Q: What does vdW-DF give for BiInLi₂S₄ (space group C2/m) (remark: doubtful)?
A: The mean electron mass is 0.73 electron masses.

Task: estimate the revPBE+D3(BJ) result for trigonal cesium antimony chloride (space group P321) (under 4 GPa).
Answer: mean electron mass 0.40 electron masses

Q: What does optB88-vdW give for litharge (lead monoxide)?
A: The mean electron mass is 0.33 electron masses.

Q: What does DFT-PBE give for TiSi₃O₈ (space group P3m1) (remark: doubtful)?
A: The mean electron mass is 4.53 electron masses.

Task: estimate the DFT-r2SCAN result for Si₃GeO₈ (space group Pmmm) (+1% uniaxial deformation along [100]).
Answer: mean electron mass 0.44 electron masses

Q: What does PBE+SOC give for 2H delafossite CuInO₂ (under 3 GPa)?
A: The mean electron mass is 0.49 electron masses.

Q: What does PBE+D3(BJ) give for WMoSe₄ (space group P3̄m1) (+2.4% uniaxial deformation along [112̄0]) (remark: doubtful)?
A: The mean electron mass is 0.58 electron masses.

Q: What does rVV10+U give for Hf3TiO8 (space group I-42m)?
A: The mean electron mass is 3.65 electron masses.

Q: What does DFT-r2SCAN give for SrAl2ZrO6 (space group P4/mmm) (at 2 GPa)?
A: The mean electron mass is 0.64 electron masses.

Task: estimate the DFT-PBE result for ZrSnSe₄ (space group I4̄) (under biaxial strain of +3% in the (001) plane, other dimensions fixed).
Answer: mean electron mass 0.66 electron masses

Q: What does DFT-PBEsol give for Hf₂LaNaO₆ (space group I4̄2m)?
A: The mean electron mass is 1.26 electron masses.

Q: What does DFT-PBEsol give for LuAl3O6 (space group R3)?
A: The mean electron mass is 0.39 electron masses.

Task: estimate the PBEsol+D3 result for HgZnMgTe₃ (space group Imm2).
Answer: mean electron mass 0.07 electron masses

Q: What does WC give for lanthanum dititanate (La₂Ti₂O₇) (space group Cmc2₁)?
A: The mean electron mass is 1.38 electron masses.

Task: estimate the AM05 result for GeSi₂O₆ (space group C2) (+1% (100) biaxial strain).
Answer: mean electron mass 0.56 electron masses

Q: What does DFT-r2SCAN give for scandium tantalate (ScTaO₄) (space group Cmc2₁) (under 10 GPa) (remark: doubtful)?
A: The mean electron mass is 1.86 electron masses.

Task: estimate the DFT-PBE result for LuGaYN3 (space group Imm2).
Answer: mean electron mass 0.34 electron masses

Task: estimate the DFT-PBEsol result for Cd₂Y₂KCsN₄ (space group I4̄2m) (-1.6% (001) biaxial strain).
Answer: mean electron mass 0.24 electron masses

Q: What does AM05 give for Y2CdP2Br2 (space group R3m)?
A: The mean electron mass is 0.21 electron masses.

Q: What does WC give for Ti₂SrPbO₆ (space group P4mm) (+3% [110] uniaxial strain, lateral dimensions fixed)?
A: The mean electron mass is 0.64 electron masses.

Q: What does DFT-PBEsol give for LaLuAl2O6 (space group R32)?
A: The mean electron mass is 1.56 electron masses.

Task: estimate the DFT-PBE result for Ba₂LiNaAs₂ (space group P6̄2m) (-3% (101̄0) biaxial strain).
Answer: mean electron mass 0.21 electron masses

Task: estimate the DFT (LDA) result for NbTaCu₂O₆ (space group R32).
Answer: mean electron mass 0.56 electron masses

Q: What does DFT-PBE give for rubidium trisulfide (Rb₂S₃) (space group Cmc2₁)?
A: The mean electron mass is 0.62 electron masses.